| Compound | Space group | Method | Result |
|---|---|---|---|
| KNbO2 | P-6m2 | r²SCAN | bulk elastic modulus 153 GPa |
| AuS | P21/c | r2SCAN+rVV10 | mean atomic volume 20.3 Å³ per atom |
| platinum gallium antimonide (Pt12Ga3Sb) | P4/mmm | r²SCAN | ratio of the two largest principal plasma energies (smaller/larger) 1; solar-weighted absorptance of a planar surface 41 %; visible light transmission (VLT) at 200 nm film thickness 0.00 %; plasmonic FOM (−Re ε/Im ε) at 555 nm 0.00; reflectivity R(λ = 555 nm) 61 %; reflectivity difference ΔR between polarisations at λ = 555 nm 4 points |
| tantalum tungsten carbide (TaW3C4) | P-6m2 | G0W0@r2SCAN | hot-electron lifetime at 2 eV (G0W0) 15.4 fs; mean free path for inelastic scattering of 2 eV electrons at the G0W0 level 7.3 nm; mean free path for inelastic scattering of 5 eV electrons at the G0W0 level 1.6 nm; quasihole lifetime at 2 eV from one-shot GW 7.2 fs; inelastic mean free path (IMFP) of 2 eV holes from G₀W₀ 2.0 nm |